Calculated properties

the reactant complex (RC) for the ligand-exchange reaction RuF5 + AlCl3 → RuClF4 + AlCl2F in the gas phase (quartet PES) was studied in PBE0-D3(BJ)//ωB97X-D3(BJ) (remark: not checked against measurements; spin-contaminated), where its enthalpy change from the free reactants at 298 K equals -98.3 kJ mol⁻¹. the pre-reaction complex of the gas-phase ligand exchange AlF<sub>3</sub> + SiH<sub>2</sub>Cl<sub>2</sub> → AlClF<sub>2</sub> + SiH<sub>2</sub>ClF (multiplicity = 1) was studied in PBE0-D3(BJ)//ωB97X-D3(BJ) (remark: not checked against measurements), where its enthalpy change from the free reactants at 298 K equals -58.6 kJ mol⁻¹. the reactant complex of the gas-phase reaction Al(CH3)3 + SiF(OH)(OSiH3)2 → Al(OSiF(OSiH3)2)(CH3)2 + CH4 (singlet; second reactant: a molecular model of a silanol beside a fluoride; surface modeled: silica) was studied in PW6B95-D3(BJ)//ωB97X-D3(BJ) (remark: not checked against measurements), where its enthalpy change from the free reactants at 298 K equals -71.9 kJ mol⁻¹. the intermediate complex on the reactant side of the transition state for the gas-phase insertion CuCl + SiCl<sub>2</sub> → Cu(SiCl<sub>3</sub>) (multiplicity = 1) was studied in PBE0-D3(BJ)//ωB97X-D3(BJ) (remark: not checked against measurements), where its enthalpy change from the free reactants at 298 K equals -158.2 kJ mol⁻¹.